Calculated properties

crystal & symmetry & system & functional & formation energy per atom [eV atom⁻¹] \\
\hline
HfRb2O3 & Cmc2_1 & - & r2SCAN0 & -2.61 \\
LiTe3 & C2 & no spin & r2SCAN+rVV10 & -0.36 \\
ZnSb2Se & R3m & - & HSEsol & -0.30 \\
Zr4Na3Se7 & R3 & - & r²SCAN & -1.44 \\
ZnBa2S2F2 & P-4m2 & - & HSE06 & -2.61 \\
Ta7BiO19 & P-6c2 & - & HSE06 & -2.79 \\
TiLuLaBaO6 & Pc & - & r²SCAN & -3.58 \\
Cu13Mg3Co4Pt3Rh3O26 & R3 & - & r2SCAN+U & -1.12 \\
Mg2Ti3O8 & P-1 & - & PBE0 & -3.10 \\
silicon monoselenide (SiSe) & P6_3mc & - & HSE06 & 0.05 \\
Pt3Hf3Sb4 & I-43d & - & r²SCAN & -0.79 \\
MnScAsO6 & P312 & - & r2SCAN+U & -2.32 \\